Computed values

Formula, Space group, Case, Method, Remark, Result
N on O's site in a stack of amorphous SiO2 between Ru(0001) electrodes with 1.1 more O per nm², -, "9.7 Å from the electrode's outer plane at interface 1, in the amorphous SiO2, at a site bonded to 2 Si, 10.5×10¹³ per cm²", DFT-r2SCAN, one site in one model, "equilibrium defect charge state at the electrode's Fermi level -1 e; number of electrons transferred from the defect to the electrode (Bader) -0.61; q_B(N), the net Bader charge -2.34 e; shortest bond length of the N atom, to Si 1.7 Å"
"process e⁻ + Pb(OH)₂ → Pb(OH) + OH⁻ (dissociative attachment, gas phase)", -, -, CCSD(T)//ωB97X-D3(BJ), not checked against measurements, thermodynamic threshold energy at 0 K 1.67 eV
cyclo[C(CH₃)CH₂CH₂CH₂CH₂]* + * → cyclo[C(CH₃)CH₂CH₂CH₂CH]* + H* over Ir(111), -, -, harmonic transition-state theory on r²SCAN+rVV10//rev-vdW-DF2, the same calculation in rev-vdW-DF2 missed its lab check on barriers, "log10 of the rate constant of the forward reaction in s⁻¹ at 200 °C 10.2; log10 of the rate constant of the forward reaction in s⁻¹ at 300 °C 10.7; log10 of the rate constant of the forward reaction in s⁻¹ at 400 °C 11.1; log10 k_b (s⁻¹ per site, unit coverages) at 300 °C 5.8"
Ru(CH2C(CH)CH2) adsorbed on Al-terminated RuAl(100) precovered with 1.9 tmm per nm², -, "1.07 nm² cell, tmm: trimethylenemethane", optB88-vdW//rev-vdW-DF2, the same calculation in rev-vdW-DF2 missed its lab check on clean surfaces, "energy of formation from Ru(s), CH₄(g) and H₂(g) 4.57 eV; shift in adsorption energy vs. the clean surface (positive if weaker) -0.15 eV"
amorphous gallium zinc oxide (1:5 Ga:Zn) with one O replaced by N, -, "O site, first-shell Zn at 1.90, 1.95, 1.99 and 2.06 Å in the undefected cell", DFT-HSE06, "a learned potential made the glass; not checked against measurements, and a related check on crystals missed; one site in one model", (1+/1-) level relative to the valence band maximum 1.27 eV
SnF₄(001) facet, -, "reaction Sn* + 4 F* + 3 Sn(acac)2(g) → Sn vacancy + SnF(acac)3(g) + 3 SnF(acac)(g) at a top Sn atom (originally bonded to 6 F), 1.65 nm² surface cell", rev-vdW-DF2//r²SCAN+rVV10, r2SCAN+rVV10 missed its lab check on which materials etch, net reaction energy per atom removed 2.46 eV
"Al-doped, O-deficient tetragonal Hf₀.₇₅Zr₀.₂₅O₂ (P42/nmc) with Al on 12.5% of cation sites and compensating vacancies on 3.12% of O sites", -, "relaxed lattice parameters and positions (zero stress), one Hf₂₁Zr₇Al₄O₆₂ SQS, no configurational averaging", DFT-HSE06, "the same calculation in r2SCAN+rVV10 missed its lab check; the tetragonal cell is distorted, and is tetragonal only on average", mean static dielectric constant at fixed strain 32.5; smallest principal component of the clamped static dielectric tensor 18.4; second-largest principal static permittivity at constant strain 30.2; highest principal static relative permittivity at constant strain 48.8
"amorphous mixed oxide of indium, gallium and zinc in the atomic proportions 4:1:1", -, "O atom (bonded to 4 In at 2.11 to 2.40 Å), defect-free quenched configuration #3", HSE06 on r²SCAN geometries, such values missed their lab check; a learned potential made the glass, ¹⁷O QCC (C_Q) 3.10 MHz
free pair of neutral scandium atoms, -, lowest electronic state identified, scalar-relativistic r²SCAN, -, HOMO energy at 0.2 Å -8.07 eV; HOMO energy at 0.25 Å -5.28 eV; HOMO energy at 0.3 Å -5.01 eV; HOMO energy at 0.35 Å -3.91 eV; HOMO energy at 0.4 Å -4.97 eV; HOMO energy at 0.45 Å -6.06 eV
clean (1̄11) face of ZrO₂ in the monoclinic phase, -, "Cl atom (in Cl4Si2; bonded to Si, and to Zr of the surface) of reacted Si2Cl6 (split into Cl4Si2 (on O and Zr) and 2 × Cl (on Zr)), coverage 0.75 × 10¹⁴ cm⁻²", r²SCAN on r²SCAN+rVV10 geometries, other products may be lower, "Bader effective charge of chlorine in the ground state -0.73 e; Bader charge on core-ionised Cl, counting the hole's positive charge 0.01 e; ΔN_Bader of the adsorbate (core-hole state minus ground state, overestimates charge transfer) 0.17"
amorphous In-Ga-Zn oxide (In:Ga:Zn = 5:1:6), -, "O atom (bonded to 1 In and 3 Zn; 3.02 Å from the defect) at an O vacancy (charge 0; the missing O was bonded to 1 In, 1 Ga and 2 Zn; nearest metals Ga at 1.5 Å, In at 2.0 Å, Zn at 2.1 Å, Zn at 2.8 Å and Zn at 2.9 Å)", LAK on r²SCAN geometries, such values missed their lab check; a learned potential made the glass, ¹⁷O QCC (C_Q) 1.47 MHz
a-SiO₂ with an OH site density of 4.1 sites/nm², -, "reaction O-H* + HfCl4 → O-HfCl3* + HCl at a full inhibitor layer of bis(dimethylamino)dimethylsilane (bound by SiMe2(NMe2)2 + H* → SiC4H12N* + C2H7N; 2.1 per nm²), less one molecule per cell,, 1.45 nm² supercell", ωB97M-V//r²SCAN+rVV10, not checked against measurements; an unconfirmed saddle; one patch of a glass that a learned potential made; the reference layer relaxed to a lower form; the slab has a lower form, "E_TS relative to the separated reactants -0.67 eV; E_a from the adsorbed state 0.73 eV; transition-state energy difference between the inhibited and uninhibited surfaces (inhibited − uninhibited, each at its best site) 0.04 eV"
TaN, P6̄m2, "WC-type, uniaxial tension along [101̄0], other stress components relaxed", DFT-r2SCAN, -, "lowest phonon frequency at 17.5% tensile strain (small-supercell wavevectors, translational modes excluded, negative if imaginary) 1.64 THz"
gaseous Fe(allyl)2⁺, -, "rearranged, cation of: bis(allyl)iron", ωB97M-V//ωB97X-D3(BJ), -, 2S+1 (ground state) 4
"N-doped Si₃Ge (P-4m2, 1.5×10²¹ cm⁻³, 4.17% of Si sites substituted)", -, "ordered alloy, periodic array of neutral dopants, site beside 4 Si, at the undoped r2SCAN lattice, site symmetry m, no spin-orbit coupling", LAK on r²SCAN geometries, "not checked against measurements; another form is close in energy, and other methods may prefer it; one dopant per cell can't show mixed charge states", free carriers per dopant in the host bands 0.00
the gas-phase dissociative electron attachment e⁻ + GaCl → Ga⁻ + Cl, -, -, PBE0-D3(BJ)//ωB97X-D3(BJ), not checked against measurements; an atom's spin-orbit lowering may be too small, thermodynamic threshold energy at 0 K 4.40 eV
bare Ru(0001), -, "ordered monolayer of the alcohol C4H10O (R-OH → RO* + ½ H2, R = butyl), 4.54 molecules per nm², 2 per cell", r²SCAN+rVV10 on rev-vdW-DF2 geometries, this kind of calculation missed its lab check; such changes were mostly too negative, work function difference (coated minus uncoated) -1.74 eV
"t-ZrO₂ (space group P42/nmc) with 6.25% Ce placed in adjacent cation planes in turn, the planes perpendicular to c of the polar phase", -, "Zr₃₀Ce₂O₆₄ periodic cell, no epitaxial constraint, relaxed lattice", r²SCAN+rVV10, -, mean atomic charge of Ce from Bader analysis 2.42 e; mean atomic charge of Zr from Bader analysis 2.70 e; mean atomic charge of O from Bader analysis -1.34 e
C at the Σ19 (116)[1-10] symmetric tilt grain boundary in bcc Mo, -, "substituting for Mo 2.7 Å from the boundary plane, one solute atom per 0.61 nm²", DFT-r2SCAN, this method missed its lab check; the solute relaxes over 1 Å off that site, energy of the segregated solute minus that of the solute on an interstitial site in bulk Mo -1.24 eV
Σ5 (001) twist grain boundary in bcc Nb, -, -, DFT-r2SCAN, not checked against measurements, separation energy per unit area with respect to the crystal's relaxed free surfaces 3.53 J m-2; bulk cleavage energy on the grain boundary planes 4.85 J m-2
"one Cu atom on free-standing pristine monolayer 1H-MoS2, at 4% biaxial tension", -, -, rev-vdW-DF2 on r²SCAN+rVV10 geometries, not checked against measurements, barrier to cross the sheet from its landing position 2.67 eV
gas-phase reaction WMe6 + H2O → WMe5(OH) + CH4, -, -, transition-state theory on PBE0-D3(BJ), not checked against measurements; the barrier from the reactants' complex may be much higher, base-10 logarithm of the per-molecule reaction rate in s⁻¹ at 200 °C and p(co-reactant) = 100 Pa -3.2; base-10 logarithm of the per-molecule reaction rate in s⁻¹ at 300 °C and p(co-reactant) = 100 Pa -2.3; base-10 logarithm of the per-molecule reaction rate in s⁻¹ at 400 °C and p(co-reactant) = 100 Pa -1.7
amorphous Si3N4 with 4.3 NH2 and 4.3 NH per nm², -, "(1,3-cyclohexadiene)(p-cymene)ruthenium adsorbed on a full inhibitor layer of acetic acid (bound by AcOH + NH2* → C2H3O2* + NH3; 4.3 per nm²), 1.16 nm² cell, gas at 10 Pa", transition-state theory on HSE06-D3(BJ)//r²SCAN+rVV10, not checked against measurements; one patch of a glass that a learned potential made; the slab has a lower form; with estimated vibrations, "log₁₀ of the equilibrium fractional surface coverage of the undissociated molecule at 250 °C, reactions excluded -6.4"
free-standing (011) slab of polar orthorhombic (Pca21) Hf₀.₅Zr₀.₅O₂ with 5 cation layers, -, "bare faces, alternately stacked Hf and Zr planes, polar direction parallel to c", one-shot HSE06 on r²SCAN+rVV10 orbitals and geometries, not checked against measurements; includes the effect of the field from its faces' net charge; it may have no barrier to the lower form; only metastable, "surface excess energy per unit area relative to the parent crystal, averaged over both sides 1.652 J m-2; E_rel (reference: bulk monoclinic P21/c) 838.9 meV per cation"
gaseous Al(SH)3, -, name: tris(sulfanyl)aluminium, ωB97M-V//ωB97X-D3(BJ), not checked against measurements, vertical ionization energy 10.05 eV; first adiabatic ionization energy 9.48 eV; adiabatic electron affinity (AEA) 0.71 eV; anion vertical electron detachment energy (VEDE) 1.90 eV
wurtzite-structure Al₀.₇₅Sc₀.₂₅N containing 2.08 at.% calcium and 2.08 at.% hafnium relative to total cations, -, "relaxed lattice parameters and positions (zero stress), one Al₃₄Sc₁₂HfCaN₄₈ SQS, no configurational averaging", r²SCAN+rVV10, -, effective coordination number (ECN) of Al 4.0; mean interatomic distance from Al to its bonded neighbors 1.904 Å; effective coordination number (ECN) of Sc 4.0; mean interatomic distance from Sc to its bonded neighbors 2.077 Å; effective coordination number (ECN) of Ca 4.0; mean interatomic distance from Ca to its bonded neighbors 2.237 Å
first transition state in the aqueous cleavage of the Ge-H bond of GeH(SiH3)(OH)-H (a cluster model of SiGe) by HF, -, "3 further explicit waters, etchant at 1 mol/L, associative path; at this point: Ge-F forms and 4 H transfers", B3LYP-D4/C-PCM, -, "Ge–H(leaving group) distance 1.538 Å; imag. freq. (abs. value) 359 cm-1; r(Ge–F, forming) 2.167 Å; angle θ between the incipient bond and the bond to the leaving group (LG) 84 °"
gaseous HiPr-amd⁺, -, "doublet, cation of: N,N'-diisopropylacetamidine", ωB97X-D3(BJ), -, min. signed Hirshfeld charge on one CH₃ unit 0.07 e; most positive Hirshfeld fragment charge of any CH₃ unit 0.19 e; net Hirshfeld charge on the carbon atom carrying no hydrogen atoms 0.18 e; net Hirshfeld charge on the nitrogen atom carrying no hydrogen atoms -0.04 e; Hirshfeld partial charge of each CH moiety 0.08 e; Hirshfeld charge of the NH group 0.14 e
ferroelectric LiTaO₃, R3c, point defect H_O, r²SCAN with HSE06 band edges + a polaron self-interaction correction, this method missed its lab check on levels, zero-phonon line for hole capture in charge state 0 4.74 eV; relaxation energy for hole capture in charge state 0 0.86 eV; mean phonon energy of the q → q + 1 hole-capture transition with q = 0 90 meV; lower-bound Huang-Rhys factor for capture of a hole by the defect with charge 0 9.6; classical NMP hole-capture barrier (initial charge state 0) 4.39 eV; emission FWHM at 300 K for hole capture in charge state 0 0.67 eV
amorphous Zr2Al2O7, -, "reaction Al-O + NH3 → Al-NH2 + H-O of one molecule with one Al-O bond, at one 1.83 Å bond picked for a low transition state, with the attacked Al bonded to 5 O, and the leaving O to 2 Al and 1 Zr at angles of 111° and 127° to the bond", r²SCAN+rVV10, a learned potential made the glass; other bonds change too; the attacked bond doesn't fully break, ΔE_ZPE at the TS (vs. free gas + empty glass) 0.01 eV; change in zero-point energy on reaction (from the free molecule and the empty glass) 0.13 eV
polar Pca2₁ Hf₀.₅Zr₀.₅O₂ containing Lu on 6.25% of cation sites together with compensating O-site vacancies on 1.56% of O sites, -, "all stresses relaxed to zero, one SQS model Hf₁₅Zr₁₅Lu₂O₆₃, homogeneous (not domain-wall) switching with polar and spacer layers swapped", DFT-PBEsol, not checked against measurements, "polarization switching barrier 48.2 meV per formula unit; ΔE(reversed − initial), same dopant site occupancy 14.7 meV per formula unit; half the switched polarization along c 49.7 μC/cm²"
the Σ31 (7-32)[11-2] symmetric tilt grain boundary in fcc Rh, -, -, RPBE, not checked against measurements, "work of separation, W_sep 3.24 J m-2"